First-principles data

## Zn2SSe (Cm, no. 8)
DFT (PBEsol) results
average distance from S to its 4 nearest neighbors: 2.331 Å

## Li4H4SeSO10 (P1)
DFT (PBEsol) results
average distance from S to its 4 nearest neighbors: 1.486 Å

## Hg4Cd4Se4Te3S (Imm2)
DFT (PBE) results
average distance from S to its 4 nearest neighbors: 2.648 Å

## Ca8Bi4SO (Cmmm, no. 65)
DFT (PBEsol) results
average distance from S to its 4 nearest neighbors: 2.604 Å

## MgCdZnS2O (Cmc2_1, no. 36)
DFT (PBE) results
average distance from S to its 4 nearest neighbors: 2.488 Å

## CdHg5S6 (Pm)
DFT (PBE) results
average distance from S to its 4 nearest neighbors: 2.590 Å

## Cu4SeSO10 (Cm)
DFT (PBE) results
average distance from S to its 4 nearest neighbors: 1.503 Å
average distance from Se to its 4 nearest neighbors: 1.684 Å

## Hg4TeSO8 (P2, no. 3)
r2SCAN+D3(BJ) results
average distance from S to its 4 nearest neighbors: 1.484 Å
average distance from Te to its 4 nearest neighbors: 1.829 Å

## AuCu2AsSeS3 (Cm)
DFT (PBE) results
average distance from S to its 4 nearest neighbors: 2.359 Å
average distance from Se to its 4 nearest neighbors: 2.513 Å

## Cd6SeSTe4 (Cm, no. 8)
r2SCAN meta-GGA results
average distance from S to its 4 nearest neighbors: 2.608 Å
average distance from Se to its 4 nearest neighbors: 2.696 Å

## MgCd2ZnTe3S (P1, no. 1)
DFT (PBEsol) results
average distance from S to its 4 nearest neighbors: 2.484 Å

## Cd4SeS2Te (Pm, no. 6)
DFT (PBE) results
average distance from S to its 4 nearest neighbors: 2.613 Å
average distance from Se to its 4 nearest neighbors: 2.684 Å